When Fe on In's site in zinc-blende InAs (F-43m) (neutral, 5 unpaired electrons) is calculated with r²SCAN, the Fe off-site displacement Δr is 0.00 angstrom.
When substitutional Fe on the Al site in sapphire (Al2O3) (q = +2, spin state 2S = 3) is calculated with r²SCAN, the Fe off-site displacement Δr is 0.07 angstrom.
When substitutional Fe on the Si site in 4H-SiC (4H phase, neutral defect on the Si h site) is calculated with r²SCAN, the Fe off-site displacement Δr is 0.01 angstrom.
When substitutional Fe on the Sn site in tetragonal rutile SnO2 (q = +1, spin state 2S = 3) is calculated with r²SCAN, the Fe off-site displacement Δr is 0.00 angstrom.
When substitutional Fe on the B site in c-BAs (charge state q = 0, spin S = 1/2) is calculated with r²SCAN (remark: rough, as its spin state depends on the k-points), the Fe off-site displacement Δr is 0.07 angstrom.
We ran r²SCAN on Fe on In's site in bixbyite In2O3 (Ia-3) (S6-symmetric In site, charge +2, 3 unpaired electrons) and found that its Fe off-site displacement Δr is 0.00 angstrom.